{"compound": "Hg₂BF₄", "space_group": "P3̄m1", "method": "HSE", "computed direct band gap [eV]": 0.42}
{"compound": "Ca₂YNbO₆", "space_group": "P2₁", "method": "r²SCANh", "computed direct band gap [eV]": 5.27, "theoretical density [g/cm3]": 4.59, "E_compound − E_competing phases [meV per atom]": 15}
{"compound": "monoclinic InSe", "measured": "InSe (rhombohedral, R3m): smallest direct gap = 1.35 eV", "method": "HSE", "computed direct band gap [eV]": 1.71}
{"compound": "LiMgInO₃", "space_group": "Imm2", "method": "HSE", "computed direct band gap [eV]": 4.58, "theoretical density [g/cm3]": 5.27, "E_compound − E_competing phases [meV per atom]": 16}
{"compound": "Ba₂Mg(BO₃)₂", "space_group": "R3̄m", "method": "HSE", "computed direct band gap [eV]": 6.75}
{"compound": "α-MgSO₄", "measured": "density = 2.93 g/cm³", "method": "HSE", "computed direct band gap [eV]": 7.82, "theoretical density [g/cm3]": 2.97, "E_compound − E_competing phases [meV per atom]": -64}
{"compound": "Cs2Zn3TeS3", "space_group": "Cc", "method": "HSE", "computed direct band gap [eV]": 3.64}
{"compound": "Li₂BeO₂", "space_group": "Iba2", "method": "HSE", "computed direct band gap [eV]": 8.06}
{"compound": "RaCrO4", "space_group": "I41/amd", "method": "r²SCAN+U", "computed direct band gap [eV]": 2.99}
{"compound": "Na₂Cd₄S₅", "space_group": "P3m1", "method": "r²SCANh", "computed direct band gap [eV]": 2.10, "theoretical density [g/cm3]": 4.15, "E_compound − E_competing phases [meV per atom]": 35}
{"compound": "AgTiCl₆", "space_group": "P2₁", "method": "r²SCAN+U", "computed direct band gap [eV]": 0.53}
{"compound": "KAl₂F₇", "space_group": "P4/mmm", "method": "r²SCAN", "computed direct band gap [eV]": 6.54}
{"compound": "AlSiTe3", "space_group": "R-3", "method": "HSE06+D3", "computed direct band gap [eV]": 1.80, "theoretical density [g/cm3]": 5.44, "E_compound − E_competing phases [meV per atom]": -76}
{"compound": "Cs₅Ni₄O₉", "space_group": "Imm2", "method": "r²SCAN", "computed direct band gap [eV]": 1.03}
{"compound": "CaFe₂O₄", "space_group": "P1̄", "measured": "CaFe2O4 (orthorhombic, Pnma): band gap = 1.9 eV", "method": "r²SCAN+U", "computed direct band gap [eV]": 2.27}
{"compound": "PBrCl₈", "space_group": "Cm", "method": "r²SCAN+D4", "computed direct band gap [eV]": 2.29}